First-principles data

r²SCAN on HSE06 geometries gives B on Al's site next to Li on Al's site in wurtzite AlN [P63mc] (charge -1, spin 1/2, about C1 symmetry, nucleus: Al with 4 N at 1.88 to 1.93 Å, 4.31 Å from the atom with the most spin) a ²⁷Al C_Q of 2.80 MHz and a net spin within the atom's Voronoi cell of 0.011 electrons.
r²SCAN on HSE06 geometries gives a defect pair of substitutional nitrogen on the oxygen site and hydrogen in an interstitial position in θ-Al2O3 (charge -1, spin 1/2, on the O site with 3 Al at a mean 1.83 Å, about Cs symmetry, nucleus: Al with 6 O at 1.82 to 2.01 Å, 4.1 Å from the atom with the most spin, mean of 2 alike) (remark: this charge is never the stable one) a ²⁷Al C_Q of -3.85 MHz and a net spin within the atom's Voronoi cell of 0.007 electrons.